First-principles data

Formula; Space group; Theory; Calculated E_g [eV]
tetragonal LaBi2; #139; r2SCAN+rVV10; 0.00
trigonal iron(II) fluoride; #164; HSE06; 3.73
rhombohedral BaWO3(TeO3); #146; PBE0; 4.58
elpasolite Cs2NaScF6; #225; HSE06; 9.43
tetragonal K2CrF5; #123; r2SCAN+U+rVV10; 3.34
Ga2AlTe3; Cm; r2SCAN+rVV10; 1.30
tetragonal Mn2RhPd; #139; r2SCAN+rVV10; 0.00
CsTaF6; R-3; HSE06; 8.63
tetragonal KMgP; #129; HSEsol; 2.53
C15 HfCr2; -; PBE; 0.00
hexagonal RbAgTe; #194; HSE06; 1.32
cubic Lu2MgSe4; #227; HSE06; 2.29